Task: estimate the hybrid DFT (HSE06) result for Au4 Mn1 (I4/m) (with the lattice vectors of TiAu$_4$) (remark: without LO-TO splitting).
Answer: top zone-centre optical mode 173 cm-1

Q: What does DFT (r2SCAN) give for HfZr3Cu2 (P4mm) (remark: without LO-TO splitting)?
A: The top zone-centre optical mode is 212 cm-1.

Task: estimate the DFT (PBEsol) result for Na3CrMo2O6 (C2/m) (remark: not the ground state; doubtful: the cells may be in different spin or electronic states, so their differences needn't come from the stated change; without LO-TO splitting).
Answer: top zone-centre optical mode 614 cm-1

Q: What does PET-OMat-S (machine-learned potential) give for Mo6GeSi2 (P-62m) (remark: without LO-TO splitting)?
A: The top zone-centre optical mode is 372 cm-1.

Q: What does DFT (PBEsol) give for Co1 F6 W1 (R$\bar{3}$) (remark: without LO-TO splitting)?
A: The top zone-centre optical mode is 579 cm-1.

Task: estimate the DFT (PBEsol) result for Mo3 Ti5 (Pmm2) (remark: without LO-TO splitting).
Answer: top zone-centre optical mode 267 cm-1

Q: What does rVV10 give for Ag1 As1 C1 O1 (P2$_1$/m) (remark: without LO-TO splitting)?
A: The top zone-centre optical mode is 1874 cm-1.

Q: What does PET-OMAD-S (machine-learned potential) give for Mg1 Ta1 Zr1 (Cmme) (remark: without LO-TO splitting)?
A: The top zone-centre optical mode is 237 cm-1.

Task: estimate the DFT (PBEsol) result for Ge2 Si3 Sn3 (P3m1) (remark: without LO-TO splitting).
Answer: top zone-centre optical mode 363 cm-1

Q: What does DFT (PBEsol) give for Nb1 Pt1 Si1 (P6$_3$mc) (remark: without LO-TO splitting)?
A: The top zone-centre optical mode is 339 cm-1.

Task: estimate the DFT (PBEsol) result for Ge1 Se3 Sr2 (P$\bar{3}$m1) (remark: without LO-TO splitting).
Answer: top zone-centre optical mode 185 cm-1

Q: What does DFT-LDA give for Al4 As4 In1 Sb1 (R3m) (remark: without LO-TO splitting)?
A: The top zone-centre optical mode is 381 cm-1.

Q: What does PET-OMat-S (machine-learned potential) give for Al3 B1 N2 P2 (Cm) (remark: without LO-TO splitting)?
A: The top zone-centre optical mode is 746 cm-1.

Q: What does DFT (r2SCAN) give for Al1 As4 Ga1 In2 (Pmm2) (remark: without LO-TO splitting)?
A: The top zone-centre optical mode is 360 cm-1.

Q: What does PET-OMAD-S+D3(BJ) (machine-learned potential) give for Ga1 In1 S2 (Cm) (remark: doubtful: it relaxed to a cell whose proportions differ from the given one's by over 8%; without LO-TO splitting)?
A: The top zone-centre optical mode is 332 cm-1.

Q: What does DFT (r2SCAN) give for Sr2Ag3In (Cm) (remark: without LO-TO splitting)?
A: The top zone-centre optical mode is 141 cm-1.

Q: What does PET-OMat-S (machine-learned potential) give for TaNb5Ru2 (I4/mmm) (remark: without LO-TO splitting)?
A: The top zone-centre optical mode is 236 cm-1.

Q: What does DFT (PBEsol) give for C38-type manganese aluminum germanide (biaxially strained by +1% in the (110) plane) (remark: without LO-TO splitting)?
A: The top zone-centre optical mode is 325 cm-1.

Q: What does MACE-MPA-0 (machine-learned potential) give for Sc3 Se1 Te2 (Immm) (remark: without LO-TO splitting)?
A: The top zone-centre optical mode is 244 cm-1.

Task: estimate the DFT (PBEsol) result for Ga1 Ru3 Ti2 (P4/mmm) (remark: without LO-TO splitting).
Answer: top zone-centre optical mode 348 cm-1

Q: What does DFT (PBEsol) give for CoSn$_2$ (cobalt distannide) (Fm$\bar{3}$m) (biaxially strained by -0.5% in the (001) plane) (remark: without LO-TO splitting)?
A: The top zone-centre optical mode is 188 cm-1.

Q: What does DFT (PBEsol) give for Cl6 Mg1 V1 (R$\bar{3}$) (remark: without LO-TO splitting)?
A: The top zone-centre optical mode is 334 cm-1.

Task: estimate the DFT (r2SCAN) result for Pb4Hg2S3Se3 (C2/m) (remark: without LO-TO splitting).
Answer: top zone-centre optical mode 202 cm-1

Task: estimate the DFT (PBEsol) result for Au1 Ge1 In1 (F$\bar{4}$3m) (remark: without LO-TO splitting).
Answer: top zone-centre optical mode 140 cm-1

Task: estimate the DFT (PBEsol) result for Nb3 W5 (Im$\bar{3}$m) (remark: without LO-TO splitting).
Answer: top zone-centre optical mode 265 cm-1

Q: What does hybrid DFT (HSE06) give for full-Heusler TiNi$_2$Sn (remark: without LO-TO splitting)?
A: The top zone-centre optical mode is 225 cm-1.

Q: What does GFN1-xTB (tight binding) give for Ga5 P4 Sb1 (I$\bar{4}$m2) (remark: without LO-TO splitting)?
A: The top zone-centre optical mode is 331 cm-1.

Q: What does DFT (r2SCAN) give for Cd1 Hg4 S5 (I$\bar{4}$m2) (remark: without LO-TO splitting)?
A: The top zone-centre optical mode is 273 cm-1.

Q: What does DFT (PBEsol) give for As1 Ca2 Cd1 Sb1 (Cmc2$_1$) (remark: without LO-TO splitting)?
A: The top zone-centre optical mode is 221 cm-1.

Q: What does MACE-MPA-0 (machine-learned potential) give for Ag1 Al1 B4 (P6/mmm) (remark: without LO-TO splitting)?
A: The top zone-centre optical mode is 663 cm-1.

Q: What does DFT (PBEsol) give for Ga2PBi (P-4m2) (remark: without LO-TO splitting)?
A: The top zone-centre optical mode is 303 cm-1.

Task: estimate the DFT (PBEsol) result for O12 W1 Y6 (R$\bar{3}$) (+1.2% [0001] uniaxial strain) (remark: without LO-TO splitting).
Answer: top zone-centre optical mode 774 cm-1